Calculated properties

* baddeleyite-type HfO2, complex formed by La at the Hf position and Ta at the Hf position, charge +1, spin 1/2, about C1 symmetry, nucleus: O with 1 O at 2.09 Å and 4 Hf at 2.21 to 2.49 Å, 2.09 Å from the atom with the most spin: DD-PBE0 on HSE06 geometries ¹⁷O Fermi contact term -71.7 MHz, ¹⁷O dipolar hyperfine coupling T (A∥ = a_iso + 2T) -75.8 MHz, quadrupolar coupling constant χ of oxygen-17 -7.17 MHz, Voronoi spin population of the atom 0.465 electrons
* θ-Al2O3, complex formed by Hf at the Al position and an O vacancy, charge 0, spin 1/2, on the Al site with 6 O at a mean 1.93 Å and the O site with 3 Al at a mean 1.79 Å, about Cs symmetry, nucleus: O with 3 Al at 1.74 to 1.87 Å, 3.34 Å from the atom with the most spin, mean of 2 alike: hybrid DFT (HSE06) ¹⁷O Fermi contact term -37.7 MHz, ¹⁷O dipolar hyperfine coupling T (A∥ = a_iso + 2T) -4.14 MHz, quadrupolar coupling constant χ of oxygen-17 3.97 MHz, electric field gradient asymmetry parameter 0.31, Voronoi spin population of the atom 0.034 electrons, s-projected spin magnetization within the atom's PAW sphere 0.004 electrons
* monoclinic ZrO2, complex formed by Si at the Zr position and Y at the Zr position, charge 0, spin 1/2, about C1 symmetry, nucleus: O with 3 Zr at 2.10 to 2.22 Å and 1 O at 2.18 Å, 2.18 Å from the atom with the most spin: hybrid DFT (HSE06) (remark: a lower, rearranged state exists) ¹⁷O Fermi contact term -58.3 MHz, ¹⁷O dipolar hyperfine coupling T (A∥ = a_iso + 2T) -56.9 MHz, quadrupolar coupling constant χ of oxygen-17 -6.22 MHz, electric field gradient asymmetry parameter 0.39, Voronoi spin population of the atom 0.354 electrons, s-projected spin magnetization within the atom's PAW sphere 0.010 electrons
* beta-Ga2O3, Pd at the Ga position, charge 0, spin 1/2, on the Ga site with 6 O at a mean 2.00 Å, about C1 symmetry, nucleus: O with 3 Ga at 1.88 to 2.13 Å and 1 Pd at 2.00 Å, 2.0 Å from the atom with the most spin: r²SCAN on HSE06 geometries (remark: in a test radical the isotropic part was over 25% off the all-electron value) ¹⁷O Fermi contact term -11.6 MHz, ¹⁷O dipolar hyperfine coupling T (A∥ = a_iso + 2T) -2.13 MHz
* ordered Hf0.5Zr0.5O2 (Pc, no. 7), Co at the Hf position, polar orthorhombic phase, Hf and Zr in alternate (001) planes, charge +1, spin 1, about C1 symmetry, nucleus: O with 1 Co at 1.89 Å, 1 Zr at 2.48 Å and 1 Hf at 2.55 Å, 1.89 Å from the atom with the most spin: DD-PBE0 on HSE06 geometries (remark: a lower, rearranged state exists; the ground state is unsure) ¹⁷O Fermi contact term -27.2 MHz, ¹⁷O dipolar hyperfine coupling T (A∥ = a_iso + 2T) -62.3 MHz, quadrupolar coupling constant χ of oxygen-17 -12.1 MHz, Voronoi spin population of the atom 0.854 electrons
* B1 MgO, complex formed by Ti at the Mg position and a Mg vacancy, charge -2, spin 1, about C2v symmetry, nucleus: O with 6 Mg at 2.09 to 2.11 Å, 4.65 Å from the atom with the most spin, mean of 4 alike: r²SCAN on HSE06 geometries (remark: in a test radical the isotropic part was over 25% off the all-electron value) ¹⁷O Fermi contact term -0.57 MHz, ¹⁷O dipolar hyperfine coupling T (A∥ = a_iso + 2T) -0.14 MHz
* quartz (SiO2) (P3_221, no. 154), Ir interstitial, charge +2, spin 1/2, about C1 symmetry, nucleus: O with 2 Si at 1.61 to 1.62 Å, 3.5 Å from the atom with the most spin: r²SCAN on HSE06 geometries (remark: in a test radical the isotropic part was over 25% off the all-electron value) ¹⁷O Fermi contact term -2.12 MHz, ¹⁷O dipolar hyperfine coupling T (A∥ = a_iso + 2T) -1.18 MHz